gaseous WCl5(NCMe), NCMe: acetonitrile
functional: PBE0-D3(BJ)
electric dipole moment: 8.55 D
HOMO eigenvalue: -6.37 eV
calculated ε_LUMO − ε_HOMO: 2.37 eV
zero-point vibrational correction: 141.6 kJ mol⁻¹
standard molar entropy at 298 K: 517 J/(mol K)
calculated harmonic wavenumber of the strongest IR absorption band: 372 1/cm

gas-phase reaction SiMeCl3 + H2O → SiCl3(OH) + CH4
functional: ωB97M(2)//PBE0-D3(BJ)
remark: not checked against measurements; the barrier from the reactants' complex may be much higher
one-step activation enthalpy at 298 K relative to the separated reactants: 193.5 kJ mol⁻¹

gaseous Mg(OEt), name: ethoxomagnesium
functional: B2GP-PLYP-D3(BJ)//ωB97X-D3(BJ)
remark: not checked against measurements
IE_v: 7.43 eV
adiabatic ionization energy: 7.31 eV
vertical first electron affinity: 1.01 eV
adiabatic electron affinity EA_ad: 1.12 eV
vertical photodetachment energy of the anion: 1.16 eV

pristine ruthenium (0001) substrate, F atom (bonded to 3 Ru of the surface; one of 2 alike) of the adsorbed product of the step WF5* → WF4* + F* (earlier: WF6 dissociates at its bond to F), 0.99 nm⁻² coverage
functional: r2SCAN ΔSCF on r2SCAN+rVV10 geometries
remark: its lab check passed, but had no case like this; the product may have lower forms
F 1s BE (vs. EF, one-point calibration to experiment): 683.12 eV

clean p(2×2)-reconstructed Si₀.₅Ge₀.₅(100) surface with asymmetric dimers, reaction Ge2H6 → GeH2* + H* + GeH3* (in which further bonds part too), 1.22 nm² surface unit cell, gas-phase pressure of 10 Pa
functional: transition-state theory on HSE06-D3(BJ)//r2SCAN+rVV10
remark: r2SCAN+rVV10 missed its lab check on sticking probabilities; a lower path may exist; one random arrangement of the alloy; other bonds change too; with estimated vibrations
log10(net TOF / s⁻¹) at 150 °C, without competing reactions: 2.4
log10(net TOF / s⁻¹) at 250 °C, without competing reactions: 1.8
log10(net TOF / s⁻¹) at 350 °C, without competing reactions: 1.5
log10(net TOF / s⁻¹) at 450 °C, without competing reactions: 1.2

rutile titania (space group P4₂/mnm), Fe incorporated on the Ti sublattice, charge +2, spin 2, about Cs symmetry, nucleus: O with 3 Ti at 1.94 to 1.98 Å, 4.14 Å from the atom with the most spin, mean of 2 alike
functional: r2SCAN on HSE06 geometries
¹⁷O nuclear quadrupole coupling e²Qq/h: 1.27 MHz
net spin within the atom's Voronoi cell: 0.024 electrons

antipolar orthorhombic (Pbca) HfO2 with Zr on 50% of the cation sites, with the dopants filling adjacent cation planes in turn, normal to the polar phase's c axis, Hf₁₆Zr₁₆O₆₄ supercell, zero stress
functional: HSE06 on r2SCAN+rVV10 geometries
remark: not checked against measurements
total energy difference with respect to the polar Pca2_1 polymorph: -10.4 meV per formula unit

(101̄4) surface of MgCl₂, reaction Mg(HCOO)* + Cl* → Mg vacancy + MgCl(HCOO)(g) at a top Mg atom (originally bonded to 5 Cl), 1.56 nm^2 surface supercell
functional: HSE06-D3(BJ)//r2SCAN+rVV10
remark: not checked against measurements
energy to desorb the etch product: 3.36 eV